Calculated properties

amorphous HfO2 with 6.7 OH/nm², tris(acetylacetonato)ruthenium adsorbed, 2.39 nm² cell by transition-state theory on HSE06-D3(BJ)//r2SCAN+rVV10 (remark: not checked against measurements; one patch of a glass that a learned potential made) → Arrhenius activation energy of molecular desorption (250 °C) 1.75 eV, log10 of the rate constant of molecular desorption in s⁻¹ (150 °C) 0.1, log10 of the rate constant of molecular desorption in s⁻¹ (250 °C) 4.1, log10 of the rate constant of molecular desorption in s⁻¹ (350 °C) 6.8, log10 of the rate constant of molecular desorption in s⁻¹ (450 °C) 8.7
bare Cu(111) slab, reaction HfCl4 → HfCl3* + Cl* at a full inhibitor layer of isopropanol (bound by iPrOH → C3H7O* + ½ H2; 3.4 per nm²), less one molecule per cell,, 1.48 nm² cell by optB88-vdW//r2SCAN+rVV10 (remark: not checked against measurements; a lower path may exist) → transition-state energy (relative to the separated reactants) -0.49 eV, activation barrier (from the adsorbed state) 0.32 eV, shift of the transition-state energy by the inhibitor (inhibited less uninhibited surface, each at its best site) 0.22 eV
pristine TiN(100), Co(CO)3(NO) adsorbed on a full inhibitor layer of aniline (bound by aniline → C6H6N* + ½ H2; 4.5 per nm²), 1.78 nm² cell, gas at 10 Pa by transition-state theory on r2SCAN+rVV10 (remark: not checked against measurements; with estimated vibrations) → log10 of the equilibrium fractional coverage by the intact molecule, ignoring reactions (250 °C) -10.7
bare Ru(0001) slab, reaction Ru(acac)3 → C15H20O6Ru* + H* (by C-H scission; Ru(acac)3 = tris(acetylacetonato)ruthenium) at a full inhibitor layer of acetic acid (bound by AcOH → C2H3O2* + ½ H2; 7.6 per nm²), less one molecule per cell,, 1.57 nm² cell, gas at 10 Pa by transition-state theory on optB88-vdW//r2SCAN+rVV10 (remark: not checked against measurements; assumes that the H is carried off; with estimated vibrations) → log10 of the net rate per site in s⁻¹, ignoring competing reactions (150 °C) -6.9, log10 of the net rate per site in s⁻¹, ignoring competing reactions (250 °C) -6.8, log10 of the net rate per site in s⁻¹, ignoring competing reactions (350 °C) -6.7
amorphous SiO2 with 4.1 OH per nm², triisobutylaluminium adsorbed on a full inhibitor layer of (dimethylamino)trimethylsilane (bound by SiMe3(NMe2) + H* → SiC3H9* + C2H7N; 2.8 per nm²), 1.45 nm² cell, gas at 10 Pa by transition-state theory on HSE06-D3(BJ)//r2SCAN+rVV10 (remark: not checked against measurements; one patch of a glass that a learned potential made; the slab has a lower form; with estimated vibrations) → log10 of the equilibrium fractional coverage by the intact molecule, ignoring reactions (250 °C) -8.5
bare W(110), reaction [C4H9S]* + Ta(NMe2)5 → NMe2* + [C4H9S]Ta(NMe2)4 (Ta(NMe2)5 = pentakis(dimethylamido)tantalum) at a full inhibitor layer of butanethiol (bound by BuSH → C4H9S* + ½ H2; 6.1 per nm²), 1.48 nm² cell, gas at 10 Pa by transition-state theory on optB88-vdW//r2SCAN+rVV10 (remark: not checked against measurements; a surface atom is drawn up, over an unknown barrier; an inhibitor lifts off the surface, over an unknown barrier; from a constrained structure, not a true saddle; with estimated vibrations) → Arrhenius activation energy of the reaction from the adsorbed state (250 °C) 10.01 eV, log10 of the rate constant of the reaction from the adsorbed state in s⁻¹ (250 °C) -86.9, log10 of the reaction probability per collision (250 °C) -100.4